When PbKSeI (space group R3m) is calculated with AM05 (remark: doubtful: it includes the strain energy of another functional's geometry), the formation energy is -0.96 eV/atom.